First-principles data

Task: estimate the one-shot HSE06 on r²SCAN+rVV10 orbitals and geometries result for a free-standing (100) slab of polar orthorhombic (Pca21) Hf0.5Zr0.5O2 with 3 cation layers (polar axis along c, alternating Hf and Zr planes, clean surfaces labeled by the as-cut polarization) (remark: not checked against measurements; the film left that phase as it relaxed, and what it became depends on the search).
Answer: surface excess energy per unit area relative to the parent crystal, averaged over both sides 1.336 J/m2 and excess energy over the monoclinic bulk crystal (space group P21/c) 774.8 meV per cation

Task: estimate the r²SCAN on r²SCAN+rVV10 geometries result for a free-standing (100) slab of polar orthorhombic (Pca21) ZrO2 with 6 cation layers (polar axis along c, in-plane lattice parameters relaxed, areas refer to the as-cut cell, clean surfaces) (remark: not checked against measurements; the film left that phase as it relaxed, and what it became depends on the search).
Answer: surface excess energy per unit area relative to the parent crystal, averaged over both sides 1.112 J/m2, excess energy over the monoclinic bulk crystal (space group P21/c) 347.8 meV per cation and absolute difference in E_vac between the top and bottom surfaces 0.00 eV

Q: What does one-shot HSE06 on r²SCAN+rVV10 orbitals and geometries give for a free-standing (101) slab of polar orthorhombic (Pca21) HfO2 with 8 cation layers (polar axis c, with 1 × (O²⁻ added on the positive face and O²⁻ taken off on the negative face) per 36 Å² cell) (remark: not checked against measurements; includes the effect of the field from its faces' net charge)?
A: The surface excess energy per unit area relative to the parent crystal, averaged over both sides is 1.874 J/m2, the excess energy over the monoclinic bulk crystal (space group P21/c) is 604.1 meV per cation and the reaction energy ΔEr for placing charges on the bare slab's two surfaces (per pair, exothermic if negative) is -0.258 eV.